[r2SCAN+U+rVV10] CuAl2Cl8 (P21/c): average spin moment ms per Cu site including the moments it induces = 1 μB
[r2SCAN+rVV10] monoclinic K2MnP2S6 (P21/c): average spin moment ms per Mn site including the moments it induces = 5 μB
[r2SCAN] cubic Fe2Sc2O7 (Fd-3m): average spin moment ms per Fe site including the moments it induces = 3.98 μB
[r2SCAN] tetragonal NbV2Sn (P4/mmm) (remark: With all its spins parallel, the crystal lies 58 meV per spin above this order in r2SCAN, which is far more than in the model. So its spins don't follow the model, and none of these values can be relied on): average spin moment ms per V site including the moments it induces = 1.28 μB
[r2SCAN+U] monoclinic Pb2CeCrO6 (P21/c): average spin moment ms per Cr site including the moments it induces = 2 μB
[r2SCAN+U+rVV10] orthorhombic Tl2MnCl3F (Immm): average spin moment ms per Mn site including the moments it induces = 5 μB
[r2SCAN] orthorhombic HfTaCr (Imma): average spin moment ms per Cr site including the moments it induces = 1.23 μB
[r2SCAN+U+rVV10] monoclinic MnGa2I2Br6 (C2/m): average spin moment ms per Mn site including the moments it induces = 5 μB
[r2SCAN+U] tetragonal ScSnMoO6 (P42nm): average spin moment ms per Mo site including the moments it induces = 1 μB
[r2SCAN+U] rhombohedral Mg2MnHfO6 (R3): average spin moment ms per Mn site including the moments it induces = 3 μB
[r2SCAN+U] orthorhombic RbEuI3 (Cmcm): average spin moment ms per Eu site including the moments it induces = 6.96 μB
[r2SCAN] Cs3Fe2S4 (Pnma): average spin moment ms per Fe site including the moments it induces = 4.23 μB
[r2SCAN+rVV10] tetragonal MnAl2Te4 (I-4): average spin moment ms per Mn site including the moments it induces = 5 μB
[r2SCAN+U] tetragonal MnOF (P41212): average spin moment ms per Mn site including the moments it induces = 4 μB
[r2SCAN+U] monoclinic KCoPO4·H2O (Pc): average spin moment ms per Co site including the moments it induces = 3 μB
[r2SCAN] rhombohedral SiB6 (R-3m): average spin moment ms per Si site including the moments it induces = 0.55 μB
[r2SCAN] orthorhombic SrTcO3 (Pnma): average spin moment ms per Tc site including the moments it induces = 2.56 μB
[r2SCAN] orthorhombic CrMnRu2 (Amm2): average spin moment ms per Cr site including the moments it induces = 2.15 μB, average spin moment ms per Mn site including the moments it induces = 2.49 μB
[r2SCAN+U] uvarovite (Ca3Cr2Si3O12): average spin moment ms per Cr site including the moments it induces = 3 μB
[r2SCAN+U] Pb2Mo(PO4)(P2O7) (P21/c): average spin moment ms per Mo site including the moments it induces = 3 μB
[r2SCAN] rhombohedral V2AuN (R-3m) (remark: With all its spins parallel, the crystal lies 21 meV per spin above this order in r2SCAN, which is far less than in the model. So its spins don't follow the model, and none of these values can be relied on): average spin moment ms per V site including the moments it induces = 0.88 μB
[r2SCAN+U] triclinic NiMn2SnO6 (P1): average spin moment ms per Ni site including the moments it induces = 2 μB
[r2SCAN+U] EuIBr (Pnma): average spin moment ms per Eu site including the moments it induces = 6.97 μB
[r2SCAN+U] rhombohedral Ni2CoTeO6 (R3): average spin moment ms per Co site including the moments it induces = 3 μB
[r2SCAN+U+rVV10] α-VO(SO4) (P4/n): average spin moment ms per V site including the moments it induces = 1 μB
[r2SCAN+U] rhombohedral RbEuF3 (R-3c): average spin moment ms per Eu site including the moments it induces = 6.99 μB
[r2SCAN+rVV10] triclinic Au(AsF6)2 (P-1): average spin moment ms per Au site including the moments it induces = 1 μB
[r2SCAN] BaLaIrO6 (P312): average spin moment ms per Ir site including the moments it induces = 1.98 μB
[r2SCAN+U] Ag4NiF6 (P4/mnc): average spin moment ms per Ni site including the moments it induces = 2 μB
[r2SCAN] hexagonal Ti6CrBi2 (P-62m) (remark: With all its spins parallel, the crystal lies 56 meV per spin above this order in r2SCAN, which is far more than in the model. So its spins don't follow the model, and none of these values can be relied on): average spin moment ms per Cr site including the moments it induces = 1.34 μB
[r2SCAN] hexagonal ScIr3B2 (P6/mmm): average spin moment ms per Sc site including the moments it induces = 0.31 μB
[r2SCAN] tetragonal CoNi2Al3 (P4/mmm): average spin moment ms per Co site including the moments it induces = 0.91 μB